According to PBEsol+DMFT, Rh3CuGa4 [P4/mmm] has a largest long-lived d-shell local moment in the paramagnetic state of 0.035 μB, a maximum instantaneous local moment of a d shell of 1.166 μB and a quasiparticle mass enhancement factor m*/mb of 1.071.

According to HSE06, Ga(Al) in Sr3HfAl2O9 [P-3m1] (16.7% Ga) has a DOS near EF (about ±0.4 eV) of 0.419 states/eV per atom.

According to r²SCAN, a (100) film of PtPdZn4 (about 8 Å thick (on the ordered crystal's own axes), with Ag for the outermost Zn) has a WF of 4.3 eV.

At the PBEsol level, the (10-10) surface of Y2Rh3Si [P63/mmc] (9.5 Å film) shows a WF of 3.3 eV.